{"compound": "NbW3S7Se", "space_group": "Cm", "system": "+2% uniaxial strain along [100], other dimensions held", "method": "PBE+D3(BJ)", "mean nearest-neighbour distance [Å]": 2.425, "minimum distance from W to its nearest neighbors [Å]": 2.408, "maximum first-shell W–neighbour separation r_max [Å]": 2.544}
{"compound": "rhombohedral Bi1 Sb1 Se2 Te1", "space_group": "R3m, rhombohedral", "system": "+2.4% (0001) biaxial strain, out-of-plane dimension fixed", "method": "PBE+D3(BJ)", "mean nearest-neighbour distance [Å]": 2.936, "minimum distance from Sb to its nearest neighbors [Å]": 2.853, "maximum first-shell Sb–neighbour separation r_max [Å]": 3.174}
{"compound": "trigonal Mo1 Nb1 S2 Se2", "space_group": "P3m1, trigonal", "system": "-3.6% (0001) biaxial strain, out-of-plane dimension fixed", "method": "PBE+D3(BJ)", "mean nearest-neighbour distance [Å]": 2.450, "minimum distance from Se to its nearest neighbors [Å]": 2.517, "maximum first-shell Se–neighbour separation r_max [Å]": 2.563}
{"compound": "monoclinic Cu1 H2 O2 Rb1", "space_group": "C2, monoclinic", "system": "fixed KCuH₂O₂ cell", "method": "DFT (PBEsol)", "mean nearest-neighbour distance [Å]": 1.391, "average distance from the Rb site to its 12 nearest neighbors [Å]": 2.891}
{"compound": "Bi2 Te3", "system": "atomically thin sheet, biaxially strained in plane by +1%", "method": "DFT (PBE)", "mean nearest-neighbour distance [Å]": 3.133, "vertical distance between the top and bottom atoms [Å]": 7.493, "minimum distance from Bi to its nearest neighbors [Å]": 3.093, "maximum first-shell Bi–neighbour separation r_max [Å]": 3.294}
{"compound": "orthorhombic B3 N4 Sc1", "space_group": "Imm2, orthorhombic", "system": "fixed AlB₃N₄ cell", "method": "r2SCAN+rVV10", "mean nearest-neighbour distance [Å]": 1.485, "average distance from the Sc site to its 3 nearest neighbors [Å]": 1.750}
{"compound": "monoclinic Nb1 O8 Ti2 W1", "space_group": "P2/m, monoclinic", "system": "+2% (010) biaxial strain, out-of-plane dimension fixed", "method": "DFT (PBEsol)", "mean nearest-neighbour distance [Å]": 1.996, "minimum distance from O to its nearest neighbors [Å]": 1.962, "maximum first-shell O–neighbour separation r_max [Å]": 2.056}
{"compound": "hexagonal B2 Mn1", "space_group": "P6/mmm, hexagonal", "system": "+1.6% (0001) biaxial strain, out-of-plane dimension fixed", "method": "DFT (PBEsol)", "mean nearest-neighbour distance [Å]": 1.925, "minimum distance from Mn to its nearest neighbors [Å]": 2.269, "maximum first-shell Mn–neighbour separation r_max [Å]": 2.269}